r2SCAN meta-GGA predicts that CaMgSi in P4/nmm has a Mg quadrupolar coupling constant CQ (absolute value) of 0.777 MHz, a highest ν_NQR(Mg) of 0.233 MHz, an electric field gradient Vzz at Si of 1.21 ×10²¹ V/m² and a ηQ(Si) of 0.00.

r2SCAN meta-GGA predicts that Ca3RhN3 in Cmcm, no. 63 has a Pugh's ductility index (B/G) of 1.80, a longitudinal speed of sound of 6.41 km/s, a S-wave velocity VS of 3.63 km/s, an average sound velocity of 4.03 km/s, a Debye temperature θD of 481 K and a κph,min of 1.2 W/(m·K).

r2SCAN+U predicts that Ac3Ni2ScO9 in P-3m1, no. 164 has an electric field gradient Vzz at Ni of 0.20 ×10²¹ V/m², a ηQ(Ni) of 0.00, a Ni quadrupolar coupling constant CQ (absolute value) of 0.775 MHz, a highest ν_NQR(Ni) of 0.387 MHz, an electric field gradient Vzz at Sc of -0.46 ×10²¹ V/m² and a ηQ(Sc) of 0.00.

r2SCAN meta-GGA gives Fe4Ir5Ga in P4/mmm, no. 123 a formation energy per atom of -0.25 eV per atom.

r2SCAN meta-GGA predicts that Rb2Li2CeO4 in C2/m has an electron DOS mass mde of 18 m_e, a CB effective density of states at room temperature of 2e+21 per cm³, a splitting between the lowest and second-lowest conduction bands of 0.18 eV, an effective mass of holes of 6.0 m_e, a m*_DOS,h of 11 m_e and an effective density of states for holes at room temperature of 9.4e+20 per cm³.

r2SCAN meta-GGA predicts that Y5Ag4In in P4/mmm has an average Bader volume per Y atom of 17.4 Å^3, an average Bader volume per Ag atom of 30.5 Å^3 and an average Bader volume per In atom of 34.6 Å^3.

r2SCAN+rVV10 predicts that Ca3BiP in P2/m, no. 10 has an ε1 at 633 nm of 14 and an imaginary relative permittivity (2nk) at 633 nm of 5.9.

r2SCAN meta-GGA predicts that LuAl3C3 in P6_3/mmc, no. 194 has an average Bader volume per Lu atom of 12.3 Å^3, an average Bader volume per Al atom of 4.4 Å^3 and an average Bader volume per C atom of 19.7 Å^3.